Calculated properties

Task: estimate the HSE06 ΔSCF on r2SCAN geometries result for a Mg–C defect pair (MgB–CB) in cubic BN (charge -2, atom: Mg with 4 N at 1.81 to 1.85 Å, part of the defect) (remark: such values missed their lab check, which had only other elements; the frozen core may make Mg's shifts 10 to 20% too large).
Answer: Mg 2p XPS chemical shift vs. Mg on the B site (q = -1) -0.28 eV

Q: What does HSE06 ΔSCF on r2SCAN geometries give for B on Al's site next to Mg on Al's site in wurtzite AlN in P63mc (charge -1, atom: Mg with 4 N at 2.01 to 2.07 Å, part of the defect) (remark: such values missed their lab check, which had only other elements; the frozen core may make Mg's shifts 10 to 20% too large)?
A: The Mg 2p XPS chemical shift vs. Mg on the Al site (q = -1) is 0.12 eV.

Task: estimate the r2SCAN ΔSCF result for a H–vacancy defect pair (H<sub>i</sub>–V<sub>O</sub>) in MgO in Fm-3m (charge +1, atom: Mg with 5 O at 2.02 to 2.08 Å, 2.2 Å from the defect) (remark: such values missed their lab check, which had only other elements; the H fills the vacancy; the frozen core may make Mg's shifts 10 to 20% too large).
Answer: E<sub>B</sub>(Mg 2p) − E<sub>B</sub>(Mg 2p, perfect crystal) 0.59 eV, initial-state term of ΔE<sub>B</sub>(Mg 2p) (defective minus perfect crystal) 0.64 eV and final-state relaxation contribution to the Mg 2p BE shift from the perfect-lattice value -0.05 eV

Task: estimate the r2SCAN ΔSCF result for a Sr–Mg defect pair (SrHf–MgHf) in ordered Hf<sub>0.5</sub>Zr<sub>0.5</sub>O<sub>2</sub> in Pc (polar orthorhombic phase, Hf and Zr in alternate (001) planes, charge 0, atom: Mg with 7 O at 1.99 to 2.49 Å, part of the defect) (remark: such values missed their lab check, which had only other elements; the frozen core may make Mg's shifts 10 to 20% too large).
Answer: Mg 2p XPS chemical shift vs. Mg on the Hf site (q = -2) 0.19 eV, Mg 2p initial-state CLS vs. Mg_Hf (q = -2) 0.24 eV and final-state screening term in ΔE<sub>B</sub>(Mg 2p) relative to Mg_Hf(q = -2) -0.05 eV